Computed values

[DFT (r2SCAN)] VN in P-6m2, H bound to the N vacancy, H next to 6 V and 8 N: nearest H–V separation = 2.10 angstrom, nearest H–N separation = 2.62 angstrom, off-center displacement of H from the vacancy at the nearest ideal N site = 0.00 angstrom